DFT results

According to DFT-HSE06, C incorporated on the O sublattice adjacent to Sn incorporated on the Hf sublattice in monoclinic HfO₂ (on the O site with 3 Hf neighbours at a mean 2.08 Å, net spin 1 μB at charge +3 and 0 μB at charge +2) (remark: it has rearranged away from the named sites; one charge is never the lowest (negative U); such values missed their lab check) has a full width at half maximum of the emission band at 0 K for electron capture at charge +3 of 0.60 eV.

According to r2SCAN+rVV10, the band of the Mo-N stretch of NH2 bonded to Mo (mixed with the motion of the slab's own bonds; one mode per cell) at the reacting site after the step O-MoOCl3* + NH3 → O-MoOCl2(NH2)* + HCl (earlier: MoOCl4 binds at O-H and loses Cl as HCl) on hydroxylated (101) face of α-cristobalite SiO₂ with 4.9 OH nm⁻² present as single silanols (1.6 nm² cell) (remark: not checked against measurements; the product may have lower forms; less sure, as it couples to atoms that were held) has an integrated IR absorption intensity per cell, polarised along the surface normal of 0.0 km/mol.

At the DFT-HSE06 level, Ge incorporated on the Al sublattice adjacent to Hf incorporated on the Al sublattice in α-Al₂O₃ (charge +1, spin 1/2, about C3 symmetry, nucleus: O with 2 Al at 1.83 Å and 1 Hf at 2.06 Å, 2.34 Å from the atom with the most spin, mean of 3 alike) (remark: this charge is never the stable one) shows a Fermi contact hyperfine coupling a_iso of ¹⁷O of -76.9 MHz, a ¹⁷O anisotropic HFCC A_aniso (A∥ = A_iso + 2A_aniso) of -18.2 MHz, an electric quadrupole interaction constant eQV_zz/h of O-17 of -2.49 MHz, an electric field gradient asymmetry parameter of 0.88, a spin density integrated over the atom's Voronoi cell of 0.113 electrons and an atomic s spin population ρs (PAW sphere) of 0.009 electrons.